DFT results

compound & space group & case & theory & remark & result \\
\hline
LuRuAl & Cmcm & (110) surface & RPBE & on (110), next to Al and Lu & DFT-RPBE energy of side-by-side N$_2$ dissociation products -1.83 eV \\
Y$_6$Al$_2$N & Fm$\bar{3}$m, No. 225 & - & r²SCAN & - & formation enthalpy -0.62 eV/atom \\
Cu16Zn8ThGe7S32 & P-42m & - & r²SCAN & - & formation enthalpy -0.61 eV/atom \\
Sm$_2$IrAg & P2$_1$/m, No. 11 & - & GGA-PBEsol & - & ρ$_{calc}$ 10.62 g/cm^3; E$_{compound}$ − E$_{competing}$ phases -8 meV per atom; D(E$_F$) 0.65 per eV per atom \\
Li$_3$Mg$_2$TaO$_6$ & Fddd, No. 70 & - & r²SCAN & - & ρ$_{calc}$ 5.18 g/cm^3; cohesive energy 5.57 eV/atom \\
YNbRu$_2$ & Fm$\bar{3}$m, No. 225 & - & r²SCAN & - & ρ$_{calc}$ 9.19 g/cm^3; E$_{compound}$ − E$_{competing}$ phases 68 meV per atom; cohesive energy 6.09 eV/atom; D(E$_F$) 0.17 per eV per atom \\
marcasite-type RuN$_2$ & - & (101) surface & r²SCAN & - & surface energy per unit area 1.19 J/m2 \\
HfGe7O16 & P2 & - & r²SCAN & - & net spin moment 0.00 Bohr magnetons per atom \\
Rh$_2$Te$_3$ & R$\bar{3}$c, No. 167 & - & r²SCAN & - & mean atomic volume 23.2 A^3/atom \\
PbGe$_2$O$_6$ & P$\bar{3}$1m, No. 162 & - & r²SCAN & - & computed electronic band gap 0.60 eV \\
Rb2CaH2F2 & I4/mmm & - & r2SCAN+rVV10 & - & ρ$_{calc}$ 2.94 g/cm^3; E$_{compound}$ − E$_{competing}$ phases -5 meV per atom; cohesive energy 3.48 eV/atom \\
La$_3$Ni$_4$O$_{12}$ & R$\bar{3}$c, No. 167 & (11$\bar{2}$0) surface & r²SCAN & - & surface energy per unit area 1.09 J/m2 \\